Computed values

With DFT-r2SCAN, we obtain for IrCoFe4Si2 (P-4m2) a Co magnetic moment of 1.32 μ_B, an Ir magnetic moment of 0.21 μ_B and a Si magnetic moment of -0.06 μ_B. With DFT-r2SCAN, we obtain for Np3CmO8 (R-3m) a Cm local moment m_Cm of 6.42 μ_B. Calculations on Fe6Mo2P3 (Pmmn) with DFT-r2SCAN yield a Mo magnetic moment of 0.09 μ_B. Calculations on Fe2OF3 (Cmcm) with r²SCAN+U yield an O magnetic moment of 0.21 μ_B. Calculations on RuMnCrSi (F-43m) with DFT-r2SCAN yield a Cr magnetic moment of -2.48 μ_B, a Mn magnetic moment of 3.44 μ_B, a Ru magnetic moment of 0.12 μ_B and a Si magnetic moment of 0.05 μ_B. With DFT-r2SCAN, we obtain for Sn4IrNi3Sc2 (P-4m2) an Ir magnetic moment of 0.14 μ_B. Calculations on Eu2SrNa3Sb2As (Amm2) with r²SCAN+rVV10 yield a Eu magnetic moment of 6.91 μ_B, a Sb magnetic moment of -0.06 μ_B and an As magnetic moment of -0.04 μ_B. Calculations on Cr2MgTe4 (Fd-3m) with r²SCAN+rVV10 yield a Cr magnetic moment of 3.17 μ_B and a Te magnetic moment of -0.14 μ_B. Calculations on Bi2MnY6 (P-62m) with r²SCAN+rVV10 yield a Mn magnetic moment of -3.90 μ_B. Calculations on SnVNb6 (Pm-3) with DFT-r2SCAN yield a Nb magnetic moment of -0.06 μ_B and a V magnetic moment of 1.22 μ_B. Calculations on Cs3TcF7 (P4/mbm) with DFT-r2SCAN yield a Tc magnetic moment of 1.72 μ_B. With r²SCAN+U+rVV10, we obtain for CrGdCl6 (C2) a Gd magnetic moment of 6.94 μ_B and a Cr magnetic moment of -2.74 μ_B.